We ran r2SCAN+rVV10 on Pd(001) on Mo2N(001) (anti-anatase structure) and found that its separation between the metal and substrate slabs is 2.10 angstrom. When the YVO4(100)/Au(111) interface is calculated with r2SCAN+rVV10, the separation between the metal and substrate slabs is 2.25 angstrom. We ran r2SCAN+rVV10 on the RuO2(110)/V(110) interface and found that its separation between the metal and substrate slabs is 0.95 angstrom. When the 4H-structured SiC(10−10)/Au(001) interface is calculated with r2SCAN+rVV10, the separation between the metal and substrate slabs is 1.79 angstrom.